First-principles data

The reaction Hf(acac)* + F* + Sn(acac)2(g) → Hf(acac)2* + SnF(acac)(g) at a top Hf atom (originally bonded to 6 F; already out on the surface, 6.3 Å from its lattice site) on fluorinated monoclinic HfO2(-111), with 18.3 F per nm² (in a rebuilt form of the surface, 1.31 nm² cell) was studied in ωB97M-V//r2SCAN+rVV10 (remark: not checked against measurements; the surface has many rebuilt forms, and lower ones may exist; the surface is metastable, as it has a lower form), where its reaction energy of ligand uptake equals -1.04 eV.
Within r2SCAN+rVV10, the reaction Al* + PEt3(g) → Al(PEt3)* at a top Al atom (originally bonded to 5 F) on 5-fold site of α-AlF₃(01-12) (1.92 nm² cell) (remark: not checked against measurements) is found to have a reaction energy of ligand uptake of -2.08 eV.